Simulation summary

compound, space group, method, result
GdNi, Cmcm, r²SCAN, gadolinium electric field gradient (V_zz) 3.08 ×10²¹ V/m²; quadrupole asymmetry parameter for gadolinium 0.76; magnitude of C_Q(Gd) 94.6 MHz; highest pure quadrupole resonance frequency of gadolinium 51.7 MHz; nickel electric field gradient (V_zz) 2.77 ×10²¹ V/m²; quadrupole asymmetry parameter for nickel 0.84
Pd9ScZn2, P4/mmm, r²SCAN, volume per atom 14.9 Å³ per atom
AsCa2, Fm-3m, r²SCAN+rVV10, R at λ = 450 nm 21 %; R at λ = 550 nm 18 %; R at λ = 633 nm 20 %; R at λ = 650 nm 21 %
B3KO9Sr4, Ama2, r²SCAN, formation energy per atom -2.99 eV per atom